DFT results

* non-crystalline InGaZnO₄ formed by cooling at 270 kelvin per picosecond, Zn atom (with a share of the trapped electrons; neighbours O at 1.96, 2.03 and 2.26 Å; nearest metal Zn at 2.76 Å; 1.49 Å from the defect) at an O vacancy (charge 0; the missing O was bonded to 2 In and 2 Zn; nearest metals Zn at 1.5 Å, Zn at 1.9 Å, In at 1.9 Å, In at 2.4 Å and Ga at 3.5 Å): r2SCAN ΔSCF (remark: not checked against measurements; a learned potential made the glass) Zn 2p BE shift vs. mean Zn BE of the defect-free film 0.22 eV